Calculated properties

According to r²SCAN+U, Ga2TiF8 (space group #12) has an effective mass of electrons of 5.80 m0.
At the r²SCAN+rVV10 level, C16H10O4 (space group #14) shows an effective mass of electrons of 17.00 m0.
At the r²SCAN+rVV10 level, Hg3SnTe2F6 (space group #164) shows an effective mass of electrons of 0.53 m0.
According to r²SCAN+rVV10, Fr4VS4 (space group #137) has an effective mass of electrons of 3.40 m0.
At the r2SCAN level, BaAgZr2F11 (space group I41/a) shows an effective mass of electrons of 44.00 m0.
According to r2SCAN, Rb3AcTa2O8 (space group #164) has an effective mass of electrons of 0.50 m0.
At the r²SCAN+rVV10 level, C28H26N4NiS4 (space group P-1) shows an effective mass of electrons of 20.00 m0.
According to r²SCAN+U, MnSb3(PO4)6 (space group #1) has an effective mass of electrons of 24.00 m0.
According to r2SCAN, Rb3Cd2F7 (space group I4/mmm) has an effective mass of electrons of 0.51 m0.
At the r²SCAN+rVV10 level, tin(II) selenide (space group #160) shows an effective mass of electrons of 0.10 m0.
At the r²SCAN+rVV10 level, Cs3Pu2Cl8 (space group #2) shows an effective mass of electrons of 12.00 m0.
At the r2SCAN level, K2FeC4O4 (space group #70) shows an effective mass of electrons of 5.80 m0.